First-principles data

At the r2SCAN meta-GGA level, FrPd2F5 (space group Imma) shows a Pd 4d electron count per atom (filled states) of 8.4, a normalized first moment of the occupied Pd 4d projected density of states about the VBM of -2.24 eV, a F 2p electron count per atom (filled states) of 5.6 and a normalized first moment of the occupied F 2p projected density of states about the VBM of -4.76 eV.

According to r2SCAN meta-GGA, ordered ScSb$_{0.5}$P$_{0.5}$ (space group P6$_{3}$/mmc, No. 194) has a Sc 3d electron count per atom (filled states) of 1.8, a centroid of the occupied Sc 3d PDOS (E$_{F}$ = 0) of -2.41 eV, a Sb 5s electron count per atom (filled states) of 1.6, a centroid of the occupied Sb 5s PDOS (E$_{F}$ = 0) of -9.15 eV, a Sb 5p electron count per atom (filled states) of 3.9 and a centroid of the occupied Sb 5p PDOS (E$_{F}$ = 0) of -2.29 eV.

According to r2SCAN meta-GGA, Sc$_{3}$InSn$_{2}$ (space group C2/c, No. 15) has a Sc 3d electron count per atom (filled states) of 1.9, a centroid of the occupied Sc 3d PDOS (E$_{F}$ = 0) of -1.41 eV, an In 5s electron count per atom (filled states) of 1.2, a centroid of the occupied In 5s PDOS (E$_{F}$ = 0) of -5.42 eV, an In 5p electron count per atom (filled states) of 2.4 and a centroid of the occupied In 5p PDOS (E$_{F}$ = 0) of -2.32 eV.

According to r2SCAN meta-GGA, Hf$_{2}$PdSi$_{2}$ (space group P4/mbm, No. 127) has a Hf 5d electron count per atom (filled states) of 3.2, a centroid of the occupied Hf 5d PDOS (E$_{F}$ = 0) of -2.96 eV, a Pd 4d electron count per atom (filled states) of 9.2, a centroid of the occupied Pd 4d PDOS (E$_{F}$ = 0) of -4.25 eV, a Si 3p electron count per atom (filled states) of 2.9 and a centroid of the occupied Si 3p PDOS (E$_{F}$ = 0) of -4.24 eV.